derived from HSE06, and from the study of a defect (r2SCAN, against HSE06's band edges) predicts that Zr on Ta's site in Ta9VO25 (space group I-4) has a distance of the dopant's acceptor level from the nearer band edge of 0.99 eV.
derived from HSE06, and from the study of a defect (r2SCAN, against HSE06's band edges, with one trapped carrier's self-interaction removed) predicts that Rb on Sr's site in SrTe3O8 (space group P42/m) has a distance of the dopant's acceptor level from the nearer band edge of 0.46 eV.